DFT results

Crystal, System, Functional, Remark, Segregation energy from the film's middle (negative if favorable) [eV per Sm]
unsupported 6-cation-layer HfO2 (-111) slab cleaved from the monoclinic P21/c phase, "Hf-site Sm doping in the outermost metal layer, 2 Sm and 1 vacant O site per 44 Å² of film, uncapped", r2SCAN on r2SCAN+rVV10 geometries, the same calculation in r2SCAN+rVV10 missed its lab check, -1.382